Computed values

the WCl6 + CH3SH → W(CH3S)Cl5 + HCl protolysis transition state in the gas phase (singlet path) was studied in ωB97X-V, where its r(H–Cl) for the bond being formed equals 1.46 Å and its forming-bond H-Cl Mayer BO equals 0.57.

Within HSE06-D3(BJ)//r2SCAN+rVV10, the ligand transfer F* + HI → I* + HF, which hands I to a top Al atom (originally bonded to 2 O and 2 F) on fluorinated α-Al2O3 (0001) surface with an F coverage of 10.2 nm⁻² (1.37 nm² cell) (remark: r2SCAN+rVV10 missed its lab check on barriers; a lower path may exist; the starting site has a lower form) is found to have an intrinsic barrier from the adsorbed state of 0.43 eV, a transition state energy with respect to the separated reactants of 0.06 eV and a reverse activation energy from the adsorbed products of 0.12 eV.